DFT results

We ran rev-vdW-DF2 on Al single atom + V_S(top) + V_S(bottom), same column, in free-standing 1H-NbS$_2$ monolayer (transition-state structure for through-plane migration across the sheet) and found that its out-of-plane distance from the center plane of the sheet is 1.25 angstrom, its QTAIM charge of Al is 0.96 e, its m$_{Hirshfeld}$(Al) is 0.00 μ_B, its total magnetization is 0 μ_B, its d$_{min}$(Al–S) is 2.38 angstrom and its d$_{min}$(Al–Nb) is 2.73 angstrom.
We ran LAK on r²SCAN geometries on a Zn atom (bonded to 4 O at 1.90 to 2.10 Å) in low-density a-InGaZnO$_4$ (ρ = 5.53 g/cm³) (pristine structure from quench run 7) (remark: such values missed their lab check; a learned potential made the glass) and found that its C_Q(⁶⁷Zn) is 25.2 MHz.
We ran RPBE on a single Ir adatom at a close-packed step of Ir(100) (remark: the same calculation in r2SCAN+rVV10 missed its lab check on barriers) and found that its E$_a$ for hopping on the upper terrace is 1.014 eV, its energy barrier for hops parallel to the step, at its lower edge is 0.990 eV, its barrier for adatom descent by rolling over the step edge, from the upper-edge site is 1.275 eV, its Schwoebel barrier for hopping over the step edge (descent saddle less terrace saddle) is 0.225 eV, its step-descent barrier by exchange, from the upper step edge is 1.122 eV and its step-edge (Ehrlich–Schwoebel) barrier for interlayer exchange, descent saddle minus terrace saddle is 0.072 eV.
When substitutional germanium on the sulfur site (Ge$_{S}$) in 2H-molybdenum(IV) sulfide (P6$_3$/mmc, no. 194) is calculated with HSE06, the free-to-bound emission linewidth at 300 K (hole capture in charge state -2) is 0.20 eV.
When an isolated neutral Na–Te atom pair (lowest potential curve found, separated-atom asymptote set to zero) is calculated with scalar-relativistic PBE0 (remark: not checked against measurements), the interatomic potential energy U(r) at r = 2.2 Å is -0.710 eV and the interatomic potential energy U(r) at r = 2.4 Å is -1.650 eV.
When the cubic stacking inclusion, four layers thick, on (0001) in InAs (indium(III) arsenide) (P6$_3$mc, no. 186) (upper and lower faces combined) is calculated with HSE06 on r²SCAN geometries (remark: not checked against measurements), the fault energy per unit area is -53.7 mJ/m².
When the etch step (*O)3SiBr + HF(g) → (*O)2SiBrF + *OH (HF breaking the Si-O back bond) on α-cristobalite SiO2(101) with 4.9 single silanols per nm² (1.63 nm² cell) is calculated with r²SCAN+rVV10, the zero-point vibrational energy (ZPVE) correction to the barrier height from the adsorbed state is -0.07 eV, the vibrational zero-point correction to the saddle-point energy relative to the infinitely separated reactants is 0.01 eV, the ΔZPE for reactant adsorption is 0.08 eV and the ΔZPE of reaction, from isolated reactants to product is 0.10 eV.
When a Zr atom (bonded to 6 O at 2.04 to 2.23 Å; 5.5 Å into the amorphous ZrO2 from the electrode's outer plane) in a stack of TiN(001)–amorphous ZrO$_2$–TiN(001) junction is calculated with r2SCAN (remark: one small model of the interface; the stack has a lower, rebuilt form), the ground-state Bader charge of Zr is 2.67 e.
We ran r2SCAN on an O atom (bonded to 2 Ga and 1 Zn; 2.72 Å from the defect) at interstitial H (charge +1; as a hydroxyl; nearest metals Zn at 2.5 Å, In at 2.7 Å, Zn at 2.8 Å, Ga at 3.0 Å and Zn at 3.0 Å) in amorphous In-Ga-Zn oxide (In:Ga:Zn = 1:3:2) (remark: such values missed their lab check; a learned potential made the glass) and found that its C_Q(¹⁷O) is 5.36 MHz and its electric-field-gradient (EFG) asymmetry η is 0.72.
We ran r²SCAN+rVV10//rev-vdW-DF2 on CH3CHC adsorbed on Mo(110) (remark: the same calculation in rev-vdW-DF2 missed its lab check; some starts fell apart, so it may be short-lived) and found that its formation energy referenced to gas-phase CH$_4$ and H$_2$ is 1.96 eV.
We ran DLPNO-CCSD(T)/CBS//B3LYP-D4 plus ωB97M-V/SMD solvation with no outer waters and a literature proton hydration energy on the ligand exchange [NbO(OH)₃(H₂O)₂] + HSO₄⁻ + H⁺ → [Nb(SO₄)(OH)₃(H₂O)₂] + H₂O in water (ligand, in any protonation state: sulfate) (remark: not checked against measurements, and ωB97M-V/SMD's mean absolute error on binding constants is 8.1 log units) and found that its decadic logarithm of K$_{eq}$ at 25 °C is -1.5.
When the band of the symmetric C-H stretch of CH3 bonded to Si (3 modes per cell) at the reacting site after the step Si-H* + SiMe3(NMe2) → Si-SiMe3* + HNMe2 on dimerized 2×1 (100) surface of Si$_{0.5}$Ge$_{0.5}$ with one hydrogen atom chemisorbed on each dimer atom (1.2 nm² supercell) is calculated with rev-vdW-DF2 (remark: not checked against measurements; one random arrangement of the alloy; the product may have lower forms), the IR intensity per cell from the dynamic dipole normal to the surface is 4.9 km/mol.
We ran ωB97M-V//ωB97X-D3(BJ) on the gas-phase oxidative addition Ru(Me-amd)2(CO) + HCl → RuH(Me-amd)2Cl(CO) (Me-amd: N,N'-dimethylacetamidinate) (remark: this method missed its lab check on activation energies; part of the path wasn't followed, so the barrier may be higher; one step's saddle wasn't found in DFT) and found that its singlet TS enthalpy at 298 K with respect to the isolated reactants (step 1 of 2) is -22.2 kJ/mol.
We ran rev-vdW-DF2 on the AlH(N(CH$_3$)$_2$)2 surface species on (110)-oriented, Al/Ni-terminated NiAl (remark: this method missed its lab check) and found that its ΔE$_{ads}$ (negative for stable adsorption) is -2.67 eV and its formation energy ΔE$_f$ with respect to solid aluminum and gaseous CH$_4$, NH$_3$ and H$_2$ is 0.98 eV.
We ran r²SCAN on PBEsol geometries on Re substituting for Ru at the basal ⟨a⟩ edge dislocation in Ru (ruthenium metal) (P6$_3$/mmc, no. 194) (1/3⟨11-20⟩(0001) slip system, line direction ξ = ⟨1-100⟩, 1 defect per 9.3 Å of line length) (remark: this method missed its lab check in other metals) and found that its E$_b$ to the dislocation, positive if attractive is 0.14 eV.
We ran r²SCAN+rVV10 on the etch step (*Si)2(*SiI)SiI + HI(g) → (*Si)(*SiI)SiI2 + *SiH (HI breaking the Si-Si back bond) on (2×1)-reconstructed Si(100) surface with each dimer atom capped by a single I (1.18 nm² supercell) (remark: includes the strain of a crowded layer) and found that its length of the newly formed Si–I bond in the product is 2.48 angstrom and its length of the newly formed Si–H bond in the product is 1.49 angstrom.